Calculations on the reaction MoCl5 → MoCl4* + Cl* at a full inhibitor layer of butanethiol (bound by BuSH → C4H9S* + ½ H2; 5.6 per nm²), less one molecule per cell, on bare TiN(100) slab (1.78 nm² supercell, gas pressure 10 Pa) with transition-state theory on r2SCAN+rVV10 (remark: not checked against measurements; from a constrained structure, not a true saddle; other bonds change too; the adsorbed precursor is ionized, so this holds only at about one per cell; the inhibitors move aside, over an unknown barrier; the reference layer relaxed to a lower form; the top may be a constrained point on the way into the layer; with estimated vibrations) yield a log10 of the attempt frequency for reaction from the adsorbed state in s⁻¹ at 400 °C of 12.2 and a log10 of the surface reaction rate constant relative to the adsorbed state, k in s⁻¹, T = 400 °C of 2.7.

With transition-state theory on r2SCAN+rVV10, we obtain for the reaction [S]* + Mo(CO)6 → [S]Mo(CO)5* + CO at a full inhibitor layer of hexanethiol (bound by HexSH → C6H13* + S* + ½ H2; 2.6 per nm²) on bare Mo(110) (1.54 nm² cell, gas at 10 Pa) (remark: not checked against measurements; an unconfirmed saddle; with estimated vibrations) a log10 of the attempt frequency for reaction from the adsorbed state in s⁻¹ at 250 °C of 10.4 and a log10 of the surface reaction rate constant relative to the adsorbed state, k in s⁻¹, T = 250 °C of 1.3.

With transition-state theory on r2SCAN+rVV10, we obtain for the reaction O-[C4H12NSi]* + Ru(EtCp)2 → O-Ru(EtCp)* + [C4H12NSi]EtCp* (Ru(EtCp)2 = bis(ethylcyclopentadienyl)ruthenium) at a full inhibitor layer of bis(dimethylamino)dimethylsilane (bound by SiMe2(NMe2)2 + H* → SiC4H12N* + C2H7N; 2.0 per nm²) on amorphous TiO2 with 4.1 OH per nm² (1.46 nm² cell, gas at 10 Pa) (remark: not checked against measurements; one patch of a glass that a learned potential made; with estimated vibrations) a log10 of the attempt frequency for reaction from the adsorbed state in s⁻¹ at 250 °C of 12.7 and a log10 of the surface reaction rate constant relative to the adsorbed state, k in s⁻¹, T = 250 °C of -20.4.

Calculations on the reaction Hf(NEtMe)4 → Hf(NEtMe)3* + NEtMe* (Hf(NEtMe)4 = tetrakis(ethylmethylamido)hafnium) at a full inhibitor layer of aniline (bound by aniline → C6H6N* + ½ H2; 1.9 per nm²) on clean Ru(0001) (1.57 nm² supercell, gas pressure 10 Pa) with transition-state theory on r2SCAN+rVV10 (remark: not checked against measurements; with estimated vibrations) yield a log10 of the attempt frequency for reaction from the adsorbed state in s⁻¹ at 250 °C of 9.7 and a log10 of the surface reaction rate constant relative to the adsorbed state, k in s⁻¹, T = 250 °C of -4.1.

With transition-state theory on r2SCAN+rVV10, we obtain for the reaction Mo(cht)(CO)3 → Mo(cht)(CO)2* + CO (Mo(cht)(CO)3 = tricarbonyl(cycloheptatriene)molybdenum) at a full inhibitor layer of acetic acid (bound by AcOH + OH* → C2H3O2* + H2O; 3.4 per nm²), less one molecule per cell, on OH-terminated amorphous SiO₂ (4.1 OH nm⁻²) (1.45 nm² supercell, gas pressure 10 Pa) (remark: not checked against measurements; from a constrained structure, not a true saddle; one patch of a glass that a learned potential made; the slab has a lower form; with estimated vibrations) a log10 of the attempt frequency for reaction from the adsorbed state in s⁻¹ at 250 °C of 12.8 and a log10 of the surface reaction rate constant relative to the adsorbed state, k in s⁻¹, T = 250 °C of -8.0.

With transition-state theory on r2SCAN+rVV10, we obtain for the reaction BuNH2 → C4H10N* + H* (by N-H scission; BuNH2 = butylamine) on OH-terminated amorphous Al₂O₃ (7.2 OH nm⁻²) (1.11 nm² supercell, gas pressure 10 Pa) (remark: this method missed its lab check on sticking probabilities; one patch of a glass that a learned potential made; the slab has a lower form; with estimated vibrations) a log10 of the attempt frequency for reaction from the adsorbed state in s⁻¹ at 250 °C of 12.9 and a log10 of the surface reaction rate constant relative to the adsorbed state, k in s⁻¹, T = 250 °C of 0.1.

Calculations on the reaction AlMe3 → C3H8Al* + H* (by C-H scission; AlMe3 = trimethylaluminium) at a full inhibitor layer of acetic acid (bound by AcOH → C2H3O2* + ½ H2; 7.4 per nm²) on bare W(110) (1.48 nm² cell, gas at 10 Pa) with transition-state theory on r2SCAN+rVV10 (remark: not checked against measurements; the inhibitors move aside, over an unknown barrier; with estimated vibrations) yield a log10 of the attempt frequency for reaction from the adsorbed state in s⁻¹ at 250 °C of 13.1 and a log10 of the surface reaction rate constant relative to the adsorbed state, k in s⁻¹, T = 250 °C of -21.6.

With transition-state theory on r2SCAN+rVV10, we obtain for the reaction [C5H9O2]* + HfCp(NMe2)3 → NMe2* + [C5H9O2]Hf(C5H5)(NMe2)2 (HfCp(NMe2)3 = (cyclopentadienyl)tris(dimethylamido)hafnium) at a full inhibitor layer of pivalic acid (bound by tBuCOOH + NH2* → C5H9O2* + NH3; 3.4 per nm²), less one molecule per cell, on amorphous Si3N4 with 4.3 NH2 and 4.3 NH per nm² (1.16 nm² cell, gas at 10 Pa) (remark: not checked against measurements; from a constrained structure, not a true saddle; its edge-sharing tetrahedra may be unusually reactive; one patch of a glass that a learned potential made; the slab has a lower form; with estimated vibrations) a log10 of the attempt frequency for reaction from the adsorbed state in s⁻¹ at 250 °C of 11.0 and a log10 of the surface reaction rate constant relative to the adsorbed state, k in s⁻¹, T = 250 °C of -31.5.

With transition-state theory on r2SCAN+rVV10, we obtain for the reaction Ru(EtCp)(NC4H4) → Ru(EtCp)* + NC4H4* (Ru(EtCp)(NC4H4) = (ethylcyclopentadienyl)(pyrrolyl)ruthenium) on clean Cu(111) (0.88 nm² supercell, gas pressure 10 Pa) (remark: this method missed its lab check on sticking probabilities; a lower, reacted state exists; crowded by its periodic images) a log10 of the attempt frequency for reaction from the adsorbed state in s⁻¹ at 250 °C of 13.5 and a log10 of the surface reaction rate constant relative to the adsorbed state, k in s⁻¹, T = 250 °C of 0.8.

Calculations on the reaction O-[C3H9Si]* + HfI4 → O-HfI3* + [C3H9Si]I at a full inhibitor layer of (dimethylamino)trimethylsilane (bound by SiMe3(NMe2) + H* → SiC3H9* + C2H7N; 2.5 per nm²), less one molecule per cell, on amorphous HfO2 with 6.7 OH per nm² (1.19 nm² cell, gas at 10 Pa) with transition-state theory on r2SCAN+rVV10 (remark: not checked against measurements; one patch of a glass that a learned potential made; with estimated vibrations) yield a log10 of the attempt frequency for reaction from the adsorbed state in s⁻¹ at 250 °C of 13.1 and a log10 of the surface reaction rate constant relative to the adsorbed state, k in s⁻¹, T = 250 °C of -1.3.

With transition-state theory on r2SCAN+rVV10, we obtain for the reaction MoO2Br2 → MoOBr2* + O* on bare Co(0001) (0.84 nm² cell, gas at 10 Pa) (remark: this method missed its lab check on sticking probabilities; from a constrained structure, not a true saddle; the adsorbed molecule has a nearly broken bond; with estimated vibrations) a log10 of the attempt frequency for reaction from the adsorbed state in s⁻¹ at 250 °C of 11.9 and a log10 of the surface reaction rate constant relative to the adsorbed state, k in s⁻¹, T = 250 °C of 4.9.